F6IrNi in P-31c / r2SCAN+U / electron effective mass m_n* (density of states): 13 m_e / effective density of states for electrons at T = 300 K: 1.2e+21 cm⁻³ / energy separation to the next conduction band of the same spin: 0.00 eV / energy of the opposite-spin conduction band minimum above the CBM: 2.36 eV / m_h: 9.1 m_e / valence-band density-of-states effective mass: 9.8 m_e
BeSe2Zn in Pmn2_1 / r²SCAN / electron effective mass m_n* (density of states): 0.46 m_e / effective density of states for electrons at T = 300 K: 7.8e+18 cm⁻³ / energy separation to the next conduction band: 0.05 eV / m_h: 0.57 m_e / valence-band density-of-states effective mass: 1.6 m_e / effective density of states in the valence band at 300 K: 5e+19 cm⁻³
ClK3Te in P2_1/m / r2SCAN+rVV10 / electron effective mass m_n* (density of states): 0.41 m_e / effective density of states for electrons at T = 300 K: 6.5e+18 cm⁻³ / energy separation to the next conduction band: 1.27 eV / m_h: 1.3 m_e / valence-band density-of-states effective mass: 6.8 m_e / effective density of states in the valence band at 300 K: 4.5e+20 cm⁻³
MnO12P4 in P2_1 / r2SCAN+U / electron effective mass m_n* (density of states): 6.7 m_e / effective density of states for electrons at T = 300 K: 4.4e+20 cm⁻³ / energy separation to the next conduction band of the same spin: 0.00 eV / energy of the opposite-spin conduction band minimum above the CBM: 0.94 eV / m_h: 29 m_e / valence-band density-of-states effective mass: 12 m_e